Computed values

Within DFT (r2SCAN), ScAl3C3 [P63/mmc] is found to have an E<sub>hull</sub> of 0.0 meV per atom, an E<sub>coh</sub> per atom of 5.87 eV atom⁻¹ and a crystallographic density D<sub>x</sub> of 3.32 g/cc.
Within r2SCAN+U, V<sub>4</sub>O<sub>7</sub>F<sub>5</sub> [P1] is found to have an E<sub>hull</sub> of 11 meV per atom and a crystallographic density D<sub>x</sub> of 3.45 g/cc.